Co$_2$RhIr$_5$Zr$_8$ (space group Cm) | HSE06 hybrid DFT (remark: doubtful: it includes the strain energy of another functional's geometry) | alloy formation enthalpy from the Pm parent compounds Zr$_4$Rh$_3$Co and Zr$_4$Ir$_3$Co -7.503 meV/atom